formula, space group, system, theory, variation of reflectance R with polarisation at 555 nm [points]
tetragonal Sn2SbO6, P42/mnm, -, r2SCAN, 4
cubic Cs3KGe, I-43m, "wavelength: 555, thickness: 200", r2SCAN, 0
Cu3ZnS3Cl, R3m, -, r2SCAN, 28
orthorhombic Mo3O7F2, Amm2, "wavelength: 555, thickness: 200", PBEsol, 11
tetragonal Ti8O5N3F8, P4/mmm, "wavelength: 555, thickness: 200", PBEsol, 7
CaTmS2, Fd-3m, -, r2SCAN, 0
orthorhombic Cs6GaO3, Immm, "wavelength: 555, thickness: 200", r2SCAN, 2
monoclinic CuMg2Se6, P21/c, -, r²SCAN+rVV10, 10
Cu3BS4, P-43m, -, r2SCAN, 0
Ca2Y3Te4F2, P-3m1, -, r²SCAN+rVV10, 2
cubic Cu12MgAl3S16, I-43m, -, r2SCAN, 0
trigonal Ba5CaP3, P31m, -, r2SCAN, 3
trigonal Mg4Ti2O5N, P-3m1, -, r2SCAN, 5
tetragonal MgZrTi2N4, P4/mmm, -, r2SCAN, 6
CsCu3SeS2, P42/mmc, -, r2SCAN, 3
tetragonal Bi5Ga2O5F6, P4/mmm, "wavelength: 555, thickness: 200", r2SCAN, 16